intermetallic Y$_{3}$IrPt$_{2}$Sn$_{3}$ (P$\bar{6}$2m, #189); DFT (r2SCAN); electric field gradient (EFG) V$_{zz}$ at yttrium nuclei 1.57 ×10²¹ V/m²; asymmetry parameter η of the Y EFG tensor 0.18; electric field gradient (EFG) V$_{zz}$ at tin nuclei 7.11 ×10²¹ V/m²; asymmetry parameter η of the Sn EFG tensor 0.97
PdAgTeO$_{6}$ (P$\bar{3}$1c, #163); DFT (r2SCAN); electric field gradient (EFG) V$_{zz}$ at silver nuclei -0.94 ×10²¹ V/m²; asymmetry parameter η of the Ag EFG tensor 0.00; electric field gradient (EFG) V$_{zz}$ at tellurium nuclei 6.47 ×10²¹ V/m²; asymmetry parameter η of the Te EFG tensor 0.00; electric field gradient (EFG) V$_{zz}$ at oxygen nuclei -14.8 ×10²¹ V/m²; asymmetry parameter η of the O EFG tensor 0.19
AgZr(BO3)2 (C2/c); DFT (r2SCAN); electric field gradient (EFG) V$_{zz}$ at boron nuclei 2.64 ×10²¹ V/m²; asymmetry parameter η of the B EFG tensor 0.19; B quadrupolar coupling magnitude 2.60 MHz; highest B NQR frequency 1.31 MHz
yttrium manganese boride (YMnB) (P4/nmm, #129); r²SCAN+rVV10; electric field gradient (EFG) V$_{zz}$ at yttrium nuclei -7.41 ×10²¹ V/m²; asymmetry parameter η of the Y EFG tensor 0.00; electric field gradient (EFG) V$_{zz}$ at manganese nuclei 4.63 ×10²¹ V/m²; asymmetry parameter η of the Mn EFG tensor 0.00; Mn quadrupolar coupling magnitude 37.0 MHz; highest Mn NQR frequency 11.1 MHz
calcium manganese copper germanide (Ca$_{2}$Mn$_{3}$CuGe$_{4}$) (P$\bar{4}$m2, #115); DFT (r2SCAN); electric field gradient (EFG) V$_{zz}$ at calcium nuclei -0.35 ×10²¹ V/m²; asymmetry parameter η of the Ca EFG tensor 0.62; Ca quadrupolar coupling magnitude 0.342 MHz; highest Ca NQR frequency 0.070 MHz; electric field gradient (EFG) V$_{zz}$ at copper nuclei 0.25 ×10²¹ V/m²; asymmetry parameter η of the Cu EFG tensor 0.00
Ca2Pt3CuSn4 (P-4m2); DFT (r2SCAN); electric field gradient (EFG) V$_{zz}$ at calcium nuclei 0.84 ×10²¹ V/m²; asymmetry parameter η of the Ca EFG tensor 0.47; Ca quadrupolar coupling magnitude 0.832 MHz; highest Ca NQR frequency 0.174 MHz; electric field gradient (EFG) V$_{zz}$ at copper nuclei 0.70 ×10²¹ V/m²; asymmetry parameter η of the Cu EFG tensor 0.00
Ca5Sb2As (Pnma); r²SCAN+rVV10; electric field gradient (EFG) V$_{zz}$ at antimony nuclei 3.47 ×10²¹ V/m²; asymmetry parameter η of the Sb EFG tensor 0.67; Sb quadrupolar coupling magnitude 45.6 MHz; highest Sb NQR frequency 12.7 MHz; electric field gradient (EFG) V$_{zz}$ at arsenic nuclei 5.72 ×10²¹ V/m²; asymmetry parameter η of the As EFG tensor 0.02
CdKSeF (P6$_{3}$mc, #186); r²SCAN+rVV10; electric field gradient (EFG) V$_{zz}$ at selenium nuclei -13.4 ×10²¹ V/m²; asymmetry parameter η of the Se EFG tensor 0.00; electric field gradient (EFG) V$_{zz}$ at fluorine nuclei 5.48 ×10²¹ V/m²; asymmetry parameter η of the F EFG tensor 0.00
intermetallic Mg$_{2}$AgAl (Pmmm, #47); DFT (r2SCAN); electric field gradient (EFG) V$_{zz}$ at aluminum nuclei -0.29 ×10²¹ V/m²; asymmetry parameter η of the Al EFG tensor 0.49; Al quadrupolar coupling magnitude 1.03 MHz; highest Al NQR frequency 0.296 MHz
Th$_{4}$GeAsSe$_{2}$ (P2/m, #10); r²SCAN+rVV10; electric field gradient (EFG) V$_{zz}$ at germanium nuclei 1.13 ×10²¹ V/m²; asymmetry parameter η of the Ge EFG tensor 0.49; Ge quadrupolar coupling magnitude 5.37 MHz; highest Ge NQR frequency 0.878 MHz; electric field gradient (EFG) V$_{zz}$ at arsenic nuclei 1.26 ×10²¹ V/m²; asymmetry parameter η of the As EFG tensor 0.60
intermetallic NiPd$_{5}$Au$_{2}$ (Pbam, #55); DFT (r2SCAN); electric field gradient (EFG) V$_{zz}$ at nickel nuclei -2.69 ×10²¹ V/m²; asymmetry parameter η of the Ni EFG tensor 0.89; Ni quadrupolar coupling magnitude 10.5 MHz; highest Ni NQR frequency 5.92 MHz
intermetallic Zr$_{3}$PdIn$_{4}$ (P4/mmm, #123); DFT (r2SCAN); electric field gradient (EFG) V$_{zz}$ at palladium nuclei 2.41 ×10²¹ V/m²; asymmetry parameter η of the Pd EFG tensor 0.00; Pd quadrupolar coupling magnitude 38.5 MHz; highest Pd NQR frequency 11.6 MHz